Simulation summary

## aqueous [Ir(C3H4N2)(H2O)5]³⁺, octahedral, singlet, ligand bound by 1 ring N, protonated at ring N; ligand, in any protonation state: imidazole
B3LYP-D4/C-PCM with no outer waters results
bond length from Ir to the ligand's ring N: 2.016 Å
shortest bond length from Ir to water: 2.061 Å
longest bond length from Ir to water: 2.108 Å